First-principles data

* the gas-phase oxidative addition RhH(CO)3 + SiHCl3 → RhH2(SiCl3)(CO)3: r2SCAN-D4//ωB97X-D3(BJ) (remark: the same calculation in ωB97M-V missed its lab check on activation energies) activation enthalpy at 298 K (from separated reactants, singlet path) -22.6 kJ/mol
* monoclinic gallium sesquioxide, Fe_Ga–Mg_Ga complex, charge +1, spin 3/2, on the Ga site with 6 O at a mean 2.00 Å and the Ga site with 6 O at a mean 2.00 Å, about C1 symmetry, nucleus: Fe with 6 O at 1.75 to 1.98 Å, part of the defect and with the most spin: DD-PBE0 on HSE06 geometries (remark: transition-metal guests' couplings missed their lab check; the ground state is unsure; the orbital term is left out, and may be large) isotropic ⁵⁷Fe hyperfine coupling a -14.7 MHz, axial ⁵⁷Fe hyperfine coupling b (A∥ = a + 2b) 0.45 MHz